First-principles data

Compound & Space group & Case & Functional & Remark & Result \\
\hline
MgLa3AlS7 & P63 & As substituting for S (site 3 of 3), 1 in 14 & mBEEF & - & theoretical largest energy gap near the Fermi level 1.318 eV; theoretical occupied-unoccupied gap 0.798 eV \\
LiSrCuF$_{6}$ & P312 & Br$_\text{F}$, 1 in 18 & HSE06 hybrid DFT & - & theoretical largest energy gap near the Fermi level 4.174 eV; theoretical occupied-unoccupied gap 1.978 eV; total spin moment m$_{s}$ of the cell 6 μ_B; largest single-site spin moment (m$_{max}$) 1.310 μ_B \\
RbMgSb & P4/nmm & (100) facet, 7.3 Å film & HSEsol+SOC & - & valence band maximum below the vacuum level 3.8 eV \\
Ga3Al3P4As2 & Cm & neutral Ga-on-As antisite (site 2 of 2), 36-atom cell & optB88-vdW & doubtful: the moment doesn't fit the electron count, so bands are partly filled on this k-mesh & theoretical largest energy gap near the Fermi level 0.724 eV; theoretical occupied-unoccupied gap 0.000 eV \\
Hf2ZrSnSe8 & P2/m & neutral Sn-on-Hf antisite (site 2 of 2), 24-atom cell, from the pure elements & r2SCAN+D3(BJ) & - & E$_{form}$ 3.8 eV \\
Fe$_{6}$GeSi & P4/mmm & C$_\text{i}^{×}$, 32-atom cell & GGA-PBEsol & - & maximum atomic displacement in the host lattice 0.097 Å \\
Fr$_{4}$ZnP$_{2}$ & R-3m & Si$_\text{P}$, 1 in 8 & DD-r2SCANH & doubtful & theoretical largest energy gap near the Fermi level 1.094 eV; theoretical occupied-unoccupied gap 1.094 eV \\
Ta$_{2}$MoGa$_{2}$ & P4/mbm & - & GGA-PBEsol & - & volume per atom 16 Å3/atom \\